DFT results

r²SCAN gives lithium beryllium phosphide (LiBeP) [P4/nmm] a per-axis rms displacement of Li atoms from equilibrium at 298 K of 0.136 angstrom, a per-axis rms displacement of Be atoms from equilibrium at 298 K of 0.093 angstrom and a per-axis rms displacement of P atoms from equilibrium at 298 K of 0.078 angstrom.